Ru(0001) with a terrace Cl coverage of 1.0 nm⁻², etch step *RuO3 + *Cl → RuO3Cl(g) (the Ru is an adatom, and takes Cl from the terrace), periodic surface cell, 1.01 nm² in area by r2SCAN+rVV10 (remark: not checked against measurements; a higher saddle may lie on the way; a lower path may exist; the open-shell product is less sure) => overall barrier (largest rise from any state to a later one, desorption included) 6.87 eV
subsurface H migration toward the (111) surface of Al, 2.0 H atoms/nm², from the lowest-energy site at a depth of 2.15–4.3 Å to the lowest-energy site within 2.15 Å below the surface by r2SCAN+rVV10 on rescaled rev-vdW-DF2 geometries => overall barrier (without zero-point energy) 0.38 eV
hydroxylated (101) face of α-cristobalite (SiO2) bearing 4.9 Q³ silanols per nm², etch step (*O)3SiF + H2O(g) + H2O(g) → (*O)2SiF(OH) + *OH + H2O(g) (H2O breaking the Si-O back bond, with a second H2O as the proton's relay), simulation box with 1.63 nm² in-plane area by HSE06-D3(BJ)//r2SCAN+rVV10 (remark: r2SCAN+rVV10 missed its lab check on barriers; a better way to the gas may need less) => overall barrier (largest rise from any state to a later one, desorption included) 1.49 eV
dimer-reconstructed Si(100)-(2×1) surface with each dimer atom capped by one F, etch step (*Ge)SiF3 + F(g) → *Ge• + SiF4(g) (F• breaking the last Si-Ge back bond, from the Si side; once the site has reacted with 2 F2; Ge in place of two of the site's Si neighbours), periodic surface cell, 1.18 nm² in area by r2SCAN+rVV10 (remark: this method missed its lab check on barriers; no saddle was found; other bonds change too; semilocal DFT tends to lower or remove radicals' barriers) => overall barrier (largest rise from any state to a later one, desorption included) 0.52 eV
C outdiffusion at Mo(321) (stepped surface), 1.8 C atoms/nm², from the lowest-energy site at a depth of 2.15–4.3 Å to the lowest-energy site within 2.15 Å below the surface by BEEF-vdW on rescaled rev-vdW-DF2 geometries => overall barrier (without zero-point energy) 1.44 eV
subsurface N migration toward the (100) surface of Rh, 1.7 N atoms/nm², from the lowest-energy site at a depth of 2.15–4.3 Å to the lowest-energy site within 2.15 Å below the surface by RPBE on rescaled rev-vdW-DF2 geometries => overall barrier (without zero-point energy) 1.25 eV
C diffusion into the Ir(100) surface, 1.7 × 10¹⁴ C atoms/cm², from the preferred adsorption site to the preferred site up to 2.15 Å below the surface by r2SCAN+rVV10 on rescaled rev-vdW-DF2 geometries (remark: the real surface reconstructs, unlike this one) => overall barrier (without zero-point energy) 2.79 eV
amorphous HfO2 surface with an F coverage of 6.7 nm⁻², ligand transfer F* + NbCl5 → Cl* + NbFCl4, which hands Cl to a top Hf atom (originally bonded to 5 F and 1 O), periodic surface cell, 1.19 nm² in area by r2SCAN+rVV10 (remark: this method missed its lab check on barriers; a higher saddle may lie on the way; a lower path may exist; one patch of a glass that a learned potential made; the barrier may be largely the molecule's release from another site; the ligand ends on another atom; the surface is metastable, as it has a lower form) => overall barrier (largest rise from any state to a later one, desorption included) 1.48 eV